orthorhombic SrHfO3(001) deposited on cubic SiGe(110) by r2SCAN+rVV10 with HSE06 band edges => valence offset (film less substrate) -4.16 eV, conduction offset (film less substrate) 0.579 eV
cubic ZnGa2O4(100) deposited on cubic GaAs(100), lattice match 2 by r2SCAN+rVV10 with HSE06 band edges => valence offset (film less substrate) -3.19 eV, conduction offset (film less substrate) -0.0811 eV
Fm-3m LiCl(100) on Fm-3m KBr(100) by r2SCAN+rVV10 with HSE06 band edges => valence offset (film less substrate) -1.20 eV, conduction offset (film less substrate) 1.18 eV
hexagonal Na3Sb(10-10) deposited on orthorhombic SrCaSn(100) by r2SCAN+rVV10 with HSE06 band edges => valence offset (film less substrate) -0.876 eV, conduction offset (film less substrate) -0.608 eV